Computed values

compound & symmetry & case & method & remark & result \\
\hline
Al2Ga2P3As & Pm, no. 6 & periodic 2/2 multilayer & DFT (PBE) & - & computed energy band gap 1.40 eV \\
HfVRe & Imma, no. 74 & - & DFT-LDA & - & density of states N(E) averaged over approximately EF ± 0.4 eV 0.604 states/eV per atom \\
RuIr & P4/mmm & 3 + 3 superlattice & DFT (PBE) & - & mass per unit volume 17.20 g/cm3; nearest-neighbor distance averaged over all atoms 2.703 Å; a-axis length 2.714 Å; lattice constant c 11.53 Å; mean bond length at the Ir site for 12-fold coordination 2.726 Å; mean bond length at the Ru site for 12-fold coordination 2.705 Å \\
SnMoNi6 & Pmm2, no. 25 & periodic 1/1 multilayer & DFT (PBE) & doubtful: it includes the strain energy of another functional's geometry & E_form -0.09 eV atom⁻¹ \\